Computed values

compound, space group, case, method, remark, result
4H-silicon carbide, -, "magnesium substitutional on silicon neighboring a vanadium substitutional on silicon, 4H polytype, charge -1, Cs symmetry, local vibrational mode: the 5th highest of 5, mostly of atoms other than the defect's Mg, in a phonon gap", r²SCAN, the structure may be metastable in r2SCAN, squared amplitude of the normalized mass-weighted eigenvector on a C atom 2.13 Å from the defect Mg 0.51; mode kinetic energy fraction on the larger contributor of 2 nearby Si atoms 0.09; fraction of the mode's kinetic energy on a nearby Si atom (smaller contribution of 2 such atoms) 0.09; kinetic energy distribution (KED) fraction for the Mg atom in the defect 0.03; mode KE fraction on one nearby V 0.02; mode KE fraction on one nearby C 0.02
cubic yttrium oxide, -, "silicon–hydrogen defect pair (Si_Y–H_i), charge +2, on the Y site with 6 O at 2.25 to 2.33 Å, atom: Y with 6 O at 2.22 to 2.45 Å and 1 H at 2.33 Å, 2.3 Å from the defect", r²SCAN, -, ground-state Bader charge of Y 2.20 e; Δq_Bader(Y) relative to the pristine bulk 0.00 e
monoclinic HfO2, P21/c, "Zr on Hf's site next to interstitial N, charge +1", r²SCAN, -, "avg. Bader charge (2 O sites, 1.5 Å from defect center) -0.94 e; QTAIM charge of a single O atom 2.3 Å away from the defect centre -1.34 e; QTAIM charge of a single O atom 2.4 Å away from the defect centre -1.35 e; QTAIM charge of a single O atom 2.5 Å away from the defect centre -1.30 e; QTAIM charge of a single O atom 3.0 Å away from the defect centre -1.35 e; partial charge q from Bader analysis of one O atom 3.1 Å away from the defect center, the lower in signed value of 2 types there -1.35 e"
adsorbed SiH3CH3 on Si-terminated NbSi2(10-12) carrying 5.2 pre-adsorbed I per nm², -, 1.53 nm² cell, rev-vdW-DF2, the surface itself rearranges; an adsorbed state may be short-lived, Bader net charge Q_ads -0.03 e; adsorbate-induced work function change -0.07 eV; highest harmonic vibrational frequency of the adsorbate 3018 cm^-1